Calculated properties

Formula, Symmetry, Functional, Result, observed
SiSeS, "P21/c, No. 14", r²SCAN+rVV10, mass per unit volume 3.08 g/cm3; energy above the lowest-energy combination of other phases 5 meV per atom; cohesive energy E_c 4.15 eV/atom, "SiSeS (phase not stated): density = 2.63 g/cm³ (orthorhombic, shock-synthesised)"
Li4(OH)3Cl, "P21/m, No. 11", r²SCAN+rVV10, mass per unit volume 1.61 g/cm3; energy above the lowest-energy combination of other phases -2 meV per atom; cohesive energy E_c 3.88 eV/atom, -
Nd2N, R-3m, vdW-DF-cx, mass per unit volume 7.12 g/cm3; energy above the lowest-energy combination of other phases 58 meV per atom; total DOS at the Fermi energy 0.72 per eV per atom, -
Zr2AlSi2, "Immm, No. 71", r2SCAN, mass per unit volume 5.14 g/cm3; energy above the lowest-energy combination of other phases 3 meV per atom; cohesive energy E_c 5.65 eV/atom; total DOS at the Fermi energy 0.41 per eV per atom, -